{"formula": "CuNiCo", "sg": "#44", "xc": "PBEsol", "density of states within about 0.4 eV of the Fermi level [states/eV per atom]": 1.122, "spin polarisation near the Fermi level [%]": -69.16, "largest spin moment on one atom [μB]": 1.634}